With optPBE-vdW, we obtain for NbW3Se8 [#25] an E_f of -0.61 eV/atom.
With DFT-PBEsol, we obtain for WPtS4 [#164] (remark: doubtful: it includes the strain energy of another functional's geometry) an E_f of -0.54 eV/atom.
With DFT-r2SCAN, we obtain for SnC [P-6m2] an E_f of 1.64 eV/atom.
Calculations on YCuS2 [P3m1] with DFT-PBEsol yield an E_f of -1.45 eV/atom.